Calculated properties

Formula; Symmetry; Case; Method; Remark; E_surf [J m⁻²]
monoclinic CuF4Na2; P21/c; (010) slab, thickness t = 9.2 Å; DFT-LDA; doubtful: it includes the strain energy of another functional's geometry; 0.73
monoclinic CuIn3; P21/m; (010) slab, thickness t = 15.8 Å; HSE06 hybrid DFT; doubtful: it includes the strain energy of another functional's geometry; 0.63
tetragonal Bi4Hf5; I4/m; (001) slab, thickness t = 3.8 Å; HSE06 hybrid DFT; doubtful: it includes the strain energy of another functional's geometry; 1.18
orthorhombic Pb5SSe2Te2; Immm; (010) slab, thickness t = 9.3 Å; r2SCAN meta-GGA; -; 0.23
rhombohedral Al2As3Ga3N2; R3m; (11-20) slab, thickness t = 3.7 Å; r2SCAN meta-GGA; -; 0.15
rhombohedral CoFe6; R-3; (11-20) slab, thickness t = 5.2 Å; GGA-PBEsol; -; 3.16
orthorhombic AlNb5; Cmmm; (010) slab, thickness t = 13.6 Å; BEEF-vdW; doubtful: it includes the strain energy of another functional's geometry; 2.52
tetragonal Hf5Sb2Sn; I4/mcm; (101) slab, thickness t = 12.5 Å; HSE06 hybrid DFT; doubtful: it includes the strain energy of another functional's geometry; 1.31
tetragonal Pt2RhZn; I4/mmm; (100) slab, thickness t = 7.7 Å; optPBE-vdW; doubtful: it includes the strain energy of another functional's geometry; 1.81
MgCd2S3; Cmc21; (100) surface, 6.1 Å film; HSE06 hybrid DFT; -; 0.42
AgCu2Al4; R-3m; (0001) surface, 15.3 Å film; GGA-PBEsol; -; 0.87
orthorhombic CdHg4Se3Te2; Imm2; (100) slab, thickness t = 8.9 Å; DFT-LDA; doubtful: it includes the strain energy of another functional's geometry; 0.35